DFT (r2SCAN) gives Li2WO4 (space group P212121) a formation energy per atom of -2.37 eV per atom. In the lab, Li2WO4 (R-3) shows a formation enthalpy of -1603 kJ/mol, or -2.373 eV/atom.

r2SCAN+rVV10 gives ordered SrI1.5Br0.5 (space group Pmc21, no. 26) a magnetization M of 0.00 Bohr magnetons per atom.

r2SCAN+rVV10 predicts that Pd3Sc2Te3 (space group Imm2, no. 44) has a mean atomic volume of 23.3 Å3/atom.

isotropic Eliashberg theory in PBEsol gives Lu2Rh3Ge (space group R-3m) an isotropic Migdal–Eliashberg critical temperature of 1.2 K.